First-principles data

Within DFT (PBE), CuGaSeTe (space group P4/mmm) is found to have a density of 6.731 g/cm³, a mean distance to the nearest neighbour of 2.739 Å, a lattice constant a of 3.874 Å, a lattice constant c of 5.586 Å and a mean distance from the Cu site to its 6 nearest neighbours of 2.757 Å.
Within DFT (PBE), Rb2AuInBr6 (space group Fm-3m) is found to have a density of 4.662 g/cm³, a mean distance to the nearest neighbour of 2.999 Å, a lattice constant a of 11.11 Å and a mean distance from the Br site to its 2 nearest neighbours of 2.777 Å.